| Compound | Space group | Method | Result |
|---|---|---|---|
| SrW2O6 | C2/m | r²SCAN+U | elastic tensor component C46 19.4 GPa |
| Ga3RhSr4 | Pmm2, orthorhombic | r2SCAN | elastic tensor component C11 82.5 GPa; elastic tensor component C12 18.8 GPa; elastic tensor component C13 20.1 GPa; elastic tensor component C22 54.8 GPa; elastic tensor component C23 28.0 GPa; elastic tensor component C33 43.8 GPa |